DFT results

Q: What does r2SCAN+rVV10 give for a neutral As vacancy in AsSbSe3 [Pnma] (40-atom cell)?
A: The net μ_spin per cell is 0.999 μB and the highest spin moment of any atom is 0.179 μB.